## bare W(110), reaction F* + SiMe3* → SiMe3F (ligand's removal by a reducing agent's fragment; following SiMe3F → SiMe3* + F*; the grafted Si is bonded to three W of the surface), 1.13 nm² cell
transition-state theory on r²SCAN+rVV10 results
remark: not checked against measurements; the products lie above the transition state
lg(k/s⁻¹) at 100 °C: 2.6
lg(k/s⁻¹) at 200 °C: 4.9
lg(k/s⁻¹) at 300 °C: 6.3
lg(k/s⁻¹) at 400 °C: 7.3

## amorphous HfO₂ with 6.7×10¹⁴ OH/cm², reaction O-Hf(C5H5)(NMe2)2* + H2O → O-Hf(C5H5)(NMe2)(OH)* + HNMe2 (co-reactant's ligand exchange; following O-H* + HfCp(NMe2)3 → O-Hf(C5H5)(NMe2)2* + HNMe2; the grafted Hf is bonded to one O and one OH of the surface), 1.19 nm² slab cell
transition-state theory on RPBE//r²SCAN+rVV10 results
remark: r2SCAN+rVV10 missed its lab check on barriers; a higher saddle may lie on the way; one patch of a glass that a learned potential made; the barrier may be largely the molecule's release from another site
log₁₀ of the first-order rate constant for reaction from the adsorbed state, in s⁻¹, at 300 °C: 9.1

## Ge(001)-(2×1) with all other surface sites capped by H, reaction F* + H* → HF(g) (recombinative desorption) at the two atoms of one dimer (Ge-F and Ge-H), 2.56 nm² slab cell
transition-state theory on rev-vdW-DF2//r²SCAN+rVV10 results
remark: r2SCAN+rVV10 missed its lab check on barriers
lg(k/s⁻¹) at 300 °C: 0.2
lg(k/s⁻¹) at 400 °C: 2.1
lg(k/s⁻¹) at 500 °C: 3.5

## clean InSb(110), reaction GaCl3(g) → GaCl2* + Cl* (dissociative adsorption; GaCl2 goes to the Sb atom and Cl to the In atom) at two bonded surface atoms (bare In and bare Sb), 1.80 nm² cell
transition-state theory on r²SCAN+rVV10 results
remark: this method missed its lab check on barriers
log₁₀ of the first-order rate constant for reaction from the adsorbed state, in s⁻¹, at 300 °C: 5.0
log₁₀ of the first-order rate constant for reaction from the adsorbed state, in s⁻¹, at 400 °C: 6.2
log₁₀ of the first-order rate constant for reaction from the adsorbed state, in s⁻¹, at 500 °C: 7.0

## α-cristobalite SiO2(101) with 4.9 single silanols per nm², reaction O-H* + SnMe(NMe2)3 → O-Sn(NMe2)3* + CH4 (first ligand exchange), 1.63 nm² cell
transition-state theory on HSE06-D3(BJ)//r²SCAN+rVV10 results
remark: r2SCAN+rVV10 missed its lab check on barriers; a barrierless path may exist
log10 of the first-order rate constant in s⁻¹ for barrier crossing from the adsorbed state at 100 °C: -7.4
log10 of the first-order rate constant in s⁻¹ for barrier crossing from the adsorbed state at 200 °C: -3.1
log10 of the first-order rate constant in s⁻¹ for barrier crossing from the adsorbed state at 300 °C: -0.3
log10 of the first-order rate constant in s⁻¹ for barrier crossing from the adsorbed state at 400 °C: 1.6

## a-Si₂N₂O (1.7 NH₂ nm⁻², 3.4 OH nm⁻², 3.4 NH nm⁻²), etch step (*N)(*O)2SiF + HCl(g) → (*N)(*O)SiClF + *OH (HCl breaking the Si-O back bond), at the Si initially bonded to F (1.59 Å), O (1.62 Å), O (1.62 Å) and N (1.70 Å), breaking its 1.62 Å bond, 1.18 nm² cell
transition-state theory on rev-vdW-DF2//r²SCAN+rVV10 results
remark: r2SCAN+rVV10 missed its lab check on barriers; a proton is already shared or passed in the adsorbed state; its edge-sharing tetrahedra may be unusually reactive; one patch of a glass that a learned potential made; one site of one small amorphous model; the surface is metastable, as it has a lower form
base-10 logarithm of the first-order rate constant in s⁻¹ for reaction of the adsorbed reactant at 25 °C: -9.3
base-10 logarithm of the first-order rate constant in s⁻¹ for reaction of the adsorbed reactant at 250 °C: 0.2
base-10 logarithm of the first-order rate constant in s⁻¹ for reaction of the adsorbed reactant at 600 °C: 5.3

## TiN(111), with a full layer of NH in the places of the next N, reaction N-H* + WF6 → N-WF5* + HF (first ligand exchange), 0.93 nm² cell
transition-state theory on rev-vdW-DF2//r²SCAN+rVV10 results
remark: r2SCAN+rVV10 missed its lab check on barriers; a higher saddle may lie on the way; a lower path may exist; the products lie above the transition state
log₁₀ of the first-order rate constant for reaction from the adsorbed state, in s⁻¹, at 400 °C: -1.0

## β-Si₃N₄(0001) slab with 6.0 NH₂ and 6.0 NH surface sites per nm², reaction N-H* + SiH3(NsBu2) → N-SiH3* + HNsBu2 (first ligand exchange; NsBu2 = di-sec-butylamido), periodic cell with a 1.50 nm² cross section
transition-state theory on HSE06-D3(BJ)//r²SCAN+rVV10 with a ωB97M-V cluster correction results
remark: r2SCAN+rVV10 missed its lab check on barriers
log10 of the first-order rate constant in s⁻¹ for barrier crossing from the adsorbed state at 100 °C: -7.0
log10 of the first-order rate constant in s⁻¹ for barrier crossing from the adsorbed state at 200 °C: -2.9
log10 of the first-order rate constant in s⁻¹ for barrier crossing from the adsorbed state at 300 °C: -0.2
log10 of the first-order rate constant in s⁻¹ for barrier crossing from the adsorbed state at 400 °C: 1.6